Task: estimate the r2SCAN+rVV10 result for an O vacancy near the interface of amorphous Al2O3 on monolayer WSe2 (4.1 Å into the amorphous Al2O3 from interface 1, at a site bonded to 4 Al, Fermi level at the VBM of monolayer WSe2, against O2 molecules) (remark: one site in one model; includes a wider rearrangement of the stack; not converged with the cell's size; an unsure charge correction; a lower structure may be missing; not checked against measurements).
Answer: E_form(q = +2) 3.12 eV